{"formula": "orthorhombic magnesium germanium nitride", "xc": "DFT-LDA", "hole effective mass (harmonic mean over directions) [m_e]": 0.588}
{"formula": "monoclinic hafnium oxide", "sg": "P21/c, No. 14", "case": "under biaxial strain of +0.5% in the (010) plane", "xc": "GGA-PBE", "hole effective mass (harmonic mean over directions) [m_e]": 2.359}
{"formula": "MgSiN2 (magnesium silicon nitride)", "sg": "P3m1, No. 156", "xc": "GGA-PBE", "remark": "doubtful", "hole effective mass (harmonic mean over directions) [m_e]": 0.974}
{"formula": "RbOH (rubidium hydroxide)", "sg": "Cmcm, No. 63", "case": "under biaxial strain of +1% in the (001) plane", "xc": "GGA-PBE", "remark": "doubtful", "hole effective mass (harmonic mean over directions) [m_e]": 2.113}